Compound & System & Functional & Remark & Segregation energy relative to the most stable site in bulk Rh (negative = favourable) [eV] \\
\hline
Ga diffusion along the coincidence interface of Rh(111) with Ti-terminated TiN(111) & matched at 16:13 surface cells, rotated by 13.9°, TiN strained by -0.4% and -0.4% & RPBE & the same calculation in r2SCAN missed its lab check; an idealized interface; metastable, as the host can rebuild around the defect & -0.10 \\
Be diffusion along the coincidence interface of Rh(111) with Al-terminated α-Al2O3(0001) & matched at 3:1 surface cells, rotated by 30°, Al2O3 strained by -2.2% and -2.2% & DFT (r2SCAN) & this method missed its lab check; an idealized interface; the cell's two interfaces act on each other across the thin layer & -1.73 \\
Ni diffusion along the Σ5 (210)[001] symmetric tilt grain boundary in fcc Rh & - & DFT (r2SCAN) & this method missed its lab check & -0.18 \\